Simulation summary

- zinc-blende BP [F-43m, #216]: GFN1-xTB (tight binding) hole effective mass (harmonic mean over directions) 0.238 m₀